[r2SCAN on r2SCAN+rVV10 geometries] free-standing (001) slab of monoclinic (P21/c) ZrO2 with 6 cation layers, p(2×1), clean surfaces, 1 Ge on Zr sites per 54 Å², dopants in the top cation layer (remark: the same calculation in r2SCAN+rVV10 missed its lab check; the doped film is only metastable with the dopants in the middle): segregation energy from the film's middle (negative if favorable) = -1.122 eV per Ge